According to PBE0-D3(BJ), gaseous ScCl2(OH) has a permanent electric dipole moment of 3.02 D, a highest occupied molecular orbital (HOMO) energy of -8.86 eV, a calculated energy difference between the LUMO and the HOMO of 6.26 eV, a vibrational zero-point energy of 38.8 kJ mol⁻¹, a standard molar entropy at 298 K of 343 J/(mol K) and a harmonic wavenumber of the most intense infrared absorption of 4002 cm-1.
According to PBEsol ΔSCF on HSE06 geometries, an In atom (bonded to 6 O at 2.12 to 2.41 Å; 6.0 Å into the amorphous InGaZn4O7 from the interface) in a stack of amorphous HfO₂/amorphous InGaZn₄O₇ heterostructure (remark: atoms' shifts narrowly missed their lab check; one small model of the interface) has a ΔE_B(In 3d) referenced to the average line position inside the a-InGaZn₄O₇ layer of 0.20 eV, an In 3d XPS shift (initial-state part, referenced to the average peak position inside the amorphous InGaZn₄O₇ film) of 0.23 eV and a total minus initial-state In 3d core-level shift (both relative to the mean line inside the amorphous InGaZn₄O₇) of -0.03 eV.
At the ωB97X-D3(BJ) level, gaseous SiF2 (name: silicon difluoride) shows a center–ligand internuclear distance R(Si–F) of 1.606 Å and a F–Si–F valence angle of 101 degrees.
According to PBEsol on rescaled r2SCAN geometries, an isolated 1.12 nm thick (110) slab of molybdenum (Mo) (Im-3m, #229) (5 atomic layers, with 7.1 H atoms/nm² adsorbed in an ordered layer on the top face) (remark: this method missed its lab check on elements' work functions) has a (Φ_top + Φ_bottom)/2 of 4.65 eV.
According to r2SCAN+rVV10, Rh_6 on low-temperature (α) cristobalite SiO₂(101), 4.9 Cl·nm⁻² (lowest form found, unreacted with the surface) (remark: this method missed its lab check; may include a change of the surface itself; an atom lies within the surface; rests on an intact structure that is metastable against reacting with the surface) has an island binding energy per atom with respect to well-separated adatoms (> 0 if bound) of 1.71 eV, a detachment energy of one atom to an isolated adatom of 2.27 eV, an energy per atom relative to the bulk metal of 2.64 eV, an E_b = (E_slab + n E_atom − E_cluster/slab)/n of 3.15 eV, a splitting energy into 4-atom + 2-atom adsorbed clusters of 3.76 eV and a splitting energy into 3-atom + 3-atom adsorbed clusters of 5.10 eV.
At the RPBE//r2SCAN+rVV10 level, the removal of one surface atom as Ti(g) on initially bare TiN(111), ending in Ti, after replacing 3.2 N per nm² by 3 Cl each (0.93 nm² cell) (remark: not checked against measurements; an upper bound; r2SCAN+rVV10's magnetism here may be an artefact) shows a lowest removal energy found among the sites, with any ligands supplied by the surface of 6.06 eV.
At the PBEsol on HSE06 geometries level, an As interstitial defect (Asᵢ) in diamond cubic silicon (Fd-3m, #227) (charge 0, spin 1/2, about Cs symmetry, nucleus: As with 3 Si at 2.27 to 2.71 Å, part of the defect and with the most spin) shows a ⁷⁵As NQCC of 103 MHz and an atomic spin population (Voronoi partitioning) of 0.292 electrons.
At the PBE0-D3(BJ)//ωB97X-D3(BJ) level, cleavage of the FeF–O bond in gas-phase FeOF (remark: not checked against measurements; a ground state's spin is unsure) shows a bond cleavage energy at 0 K of 4.27 eV.
At the scalar-relativistic Hartree-Fock level, a single gas-phase pair of neutral He and Cl atoms (lowest electronic state found, head-on collision, by centre-of-mass energy) (remark: not checked against measurements) shows a minimum approach distance at an energy of 1000 eV of 0.1832 Å and a minimum approach distance at an energy of 3000 eV of 0.0928 Å.
According to PBEsol ΔSCF on r2SCAN+rVV10 geometries, a surface N atom (bonded to 4 Al; 0.8 Å below the surface's top heavy atom; one of 6 alike) of bare AlN(10-10) (remark: its lab check passed, but had no case like this) has a N 1s BE (vs. E_vac, one-point calibration to experiment) of 401.90 eV and a N 1s relative binding energy (substrate line set to zero) of 0.55 eV.
At the RPBE on rescaled PBEsol geometries level, the Pb solute atom at the (100) surface of copper (Cu) (Fm-3m, #225) (unreconstructed, with the step along [011], on the vicinal (9 -1 1) surface with terraces 11.4 Å wide, one Pb per 7.6 Å of step, relative to Pb in place of a top-layer Cu atom in the terrace's middle) (remark: not checked against measurements) shows a site energy E_site of an impurity substituting for a host Cu atom in the step-edge row of -0.07 eV, a relative energy of the solute on a first-layer Cu lattice site at the base of the step of 0.52 eV, an energy of the adatom site at the step, with the extra Cu atom at its bulk chemical potential of -0.03 eV and a site energy of the solute adsorbed on the terrace, with a bulk reservoir for the extra copper atom of 0.24 eV.
According to PBE0-D3(BJ), gaseous Si(NEt2)4 has a R(Si-N), central atom-ligand of 1.724 Å, an intrinsic atomic orbital charge on the central Si of 1.47 e and a q(Si) of the central atom from Bader analysis of 3.15 e.
At the PBEsol ΔSCF on r2SCAN+rVV10 geometries level, an F atom (in F5W; bonded to W; F-W 1.84 Å) of reacted WF6 (split into F5W (on Hf and O) and F (on Hf)) on clean m-HfO₂(-111) (coverage 0.76 per nm²) (remark: its lab check passed, but had no case like this; other products may be lower) shows an E_B(F 1s) (adsorbate-free surface E_vac = 0, calibrated to one experimental line) of 690.06 eV.
At the ωB97M-V//r2SCAN+rVV10 level, the reaction PhCOOH → C7H5O2* + H* (by O-H scission, opening one of the surface's Si-N bonds; PhCOOH = benzoic acid) on amorphous Si₃N₄ with 4.3×10¹⁴ cm⁻² NH₂ and 4.3×10¹⁴ cm⁻² NH (1.16 nm² cell) (remark: not checked against measurements; its edge-sharing tetrahedra may be unusually reactive; one patch of a glass that a learned potential made; the slab has a lower form) shows an energy of the adsorbed products relative to the separated reactants of -1.42 eV.
At the RPBE//rev-vdW-DF2 level, chlorine transfer from adsorbed Al(N(CH₃)₂)Cl to the Al/Co-terminated CoAl(110) surface leaving adsorbed Al(N(CH₃)₂) shows a forward barrier E_a,fwd, referenced to the adsorbed reactant of 0.38 eV.
At the r2SCAN on r2SCAN+rVV10 geometries level, the reaction Si-Si + NH3 → Si-NH2 + H-Si of one molecule with one Si-Si bond in H₁₂Si₁₀₈ model of a-Si:H with 10% H (at one 2.49 Å bond picked for a low transition state, with the attacked Si bonded to 4 Si, and the leaving Si to 4 Si at angles of 82°, 111° and 132° to the bond) (remark: the same calculation in r2SCAN+rVV10 missed its lab check on reaction energies; a learned potential made the glass; some cells of the glass have a lower form) shows a net reaction energy E_rxn (reference: molecule in vacuum and empty glass matrix, negative values favorable) of -0.43 eV.
At the r2SCAN+SOC level, Ba2 Ge4 Pd5 (Cmce, #64) (r2SCAN structure, axes c < a < b) shows a Sharvin conductance per unit area through the (001) plane of 0.302 ×10¹⁵ S/m², a Sharvin conductance per unit area through the (100) plane of 0.239 ×10¹⁵ S/m², a Sharvin conductance per unit area through the (010) plane of 0.183 ×10¹⁵ S/m², a Sharvin conductance per unit area through the (110) plane of 0.220 ×10¹⁵ S/m², a Sharvin conductance per unit area through the (101) plane of 0.298 ×10¹⁵ S/m² and a Sharvin conductance per unit area through the (011) plane of 0.286 ×10¹⁵ S/m².
At the HSE06 on r2SCAN+rVV10 geometries level, the antipolar Pbca phase of HfO₂ with Be substituted on 3.12% of the cation sites and 1.56% of the O sites vacant for charge compensation (stress-free, one quasi-random Hf31BeO63 cell) (remark: not checked against measurements) shows a calculated energy band gap (counting any defect levels) of 5.30 eV.
According to harmonic transition-state theory on r2SCAN+rVV10//rev-vdW-DF2, the reaction Mo(CH3NCH2)(N(CH3)2)3* → Mo(N(CH3)2)3* + CH3NCH2* on Si-terminated tetragonal MoSi2(112) (remark: the same calculation in rev-vdW-DF2 missed its lab check on barriers; the saddle has no imaginary mode on a rigid slab; the surface itself rearranges) has a log10(k_1/s⁻¹), forward step, T = 200 °C of 6.6, a log10(k_1/s⁻¹), forward step, T = 300 °C of 7.6, a log10(k_1/s⁻¹), forward step, T = 400 °C of 8.3 and a lg(k_rev/s⁻¹) at 300 °C, site-normalised, unit coverages of -10.1.
At the scalar-relativistic LDA level, a single gas-phase pair of neutral S and Ir atoms (lowest electronic state found, spin-unrestricted) (remark: unlike r2SCAN's) shows a N_α − N_β at R = 1.1 Å of 1 and a N_α − N_β at R = 1.8 Å of 1.
At the r2SCAN molecular dynamics level, one impact of a neutral 14 eV Ar atom on (0001) surface of graphite (incident at 60° from the normal, on a line that passes 1.62 Å from C at the top and 0.99 Å from C at the top, slab at 0 K, depths below the host's highest atom, negative above it) (remark: one trajectory, not a mean) shows a projectile depth position (t = 1.3 fs) of -3.42 Å, a projectile depth position (t = 9.2 fs) of -3.10 Å, a projectile depth position (t = 17.1 fs) of -2.77 Å, a projectile depth position (t = 25.1 fs) of -2.46 Å, a projectile depth position (t = 33.3 fs) of -2.19 Å and a projectile depth position (t = 42 fs) of -1.99 Å.
At the r2SCAN-D4//ωB97X-D3(BJ) level, the gas-phase ion-pair formation e⁻ + MoF4Cl → MoF4⁺ + Cl⁻ + e⁻ (remark: not checked against measurements) shows a thermodynamic energy threshold E_thr at 0 K of 8.63 eV.
At the RPA@PBEsol//r2SCAN+rVV10 level, NH₂ on an initially clean (010) face of NiSi, orthorhombic Pnma cell, shortest axis b (coverage 0.89 per nm², intact) (remark: not checked against measurements; the thin slab distorts; the surface is metastable, as it has a lower form) shows an adsorption energy E_ads (negative = exothermic) of -3.38 eV.
At the harmonic transition-state theory on optB88-vdW//rev-vdW-DF2 level, cyclo[CH₂CHCHCHCHCHCHCH](ads) → cyclo[CCHCH₂CHCHCHCHCH](ads) + H(ads) on the Al-terminated (001) surface of θ-CuAl₂ (remark: the same calculation in rev-vdW-DF2 missed its lab check on barriers; the surface itself rearranges) shows a log10(k_1/s⁻¹), forward step, T = 200 °C of -2.4, a log10(k_1/s⁻¹), forward step, T = 300 °C of 0.2, a log10(k_1/s⁻¹), forward step, T = 400 °C of 2.1 and a lg(k_rev/s⁻¹) at 300 °C, site-normalised, unit coverages of 1.5.